crystal  symmetry  case  functional  remark  result
hydroxylated (-111) surface of monoclinic ZrO2 with 4.5 bridging OH groups per nm²  -  surface Zr atom (bonded to 6 O, and to N of the adsorbate; 1.3 Å below the adsorbate-free surface's top heavy atom) beside intact adsorbed (3-aminopropyl)triethoxysilane, areal coverage of 0.75 per square nanometer  r2SCAN ΔSCF on r2SCAN+rVV10 geometries  its lab check passed, but had no case like this; a bond of the surface opens; less sure for a transition metal in a compound  Zr 3d5/2 CLS relative to the substrate component 0.16 eV; initial-state term of ΔE_B(Zr 3d5/2) relative to the substrate line 0.14 eV; final-state contribution to the Zr 3d5/2 core-level shift relative to the substrate peak 0.02 eV
amorphous In-Zn oxide (In:Zn = 5:1)  -  O atom (neighbours In at 2.04 Å (which has 5 O), In at 2.12 Å (5 O), In at 2.27 Å (6 O), Zn at 2.35 Å (5 O); 2.58 Å from the defect) at an O vacancy (charge +2; the missing O was bonded to 3 In and 1 Zn; nearest metals Zn at 2.1 Å, In at 2.4 Å, In at 2.5 Å, In at 2.6 Å and In at 3.1 Å), 1 eV broadening, energy scale calibrated to ZnO's measured peak  LAK with a full core hole on r2SCAN geometries  not checked against measurements; a learned potential made the glass  O K-edge σ_abs at peak 1 of 3 1.07 Mb; σ_peak (O K-edge, 2nd of 3 peaks) 0.64 Mb; maximum cross-section of the 3rd of 3 peaks in the O K-edge absorption spectrum 0.60 Mb
cubic VC  Fm-3m, #225  fluorine trapped by the vanadium vacancy, F with 5 V and 10 C neighbors, host C shifted to off-lattice positions  PBEsol on rescaled r2SCAN geometries  not checked against measurements; run without spin, though r2SCAN would give the crystal moments; the lone vacancy reconstructs, with host C displaced off the lattice sites  binding energy of interstitial fluorine to the vacancy excluding ZPE (positive for attraction) 3.29 eV; E_b(F–vacancy) for interstitial F (positive = bound, incl. r²SCAN ZPE) 3.29 eV
hydroxylated (001) surface of monoclinic HfO2 with 7.6 bridging OH groups per nm²  -  O atom (in MoO2; bonded to Mo) of the adsorbed product of the step O-H* + O-MoO2Cl* → (O)2MoO2* + HCl (earlier: MoO2Cl2 binds at O-H and loses Cl as HCl), areal coverage of 0.95 per square nanometer  r2SCAN on r2SCAN+rVV10 geometries  the product may have lower forms  net Bader charge of the oxygen atom in the ground state -0.80 e; Q_Bader of O (final state, incl. core-hole charge) -0.50 e; Bader electrons gained by the adsorbate upon core-hole creation (overestimates the charge transfer) 0.51